{"formula": "HfSiGeO6", "sg": "P2", "xc": "HSE06@PBE", "theoretical smallest direct gap [eV]": 6.250}
{"formula": "InGaAsBi", "sg": "Pmm2", "case": "on the lattice of InGaAsSb", "xc": "r2SCAN+rVV10", "remark": "doubtful", "density of states within about 0.2 eV of the Fermi level [states/eV per atom]": 0.036}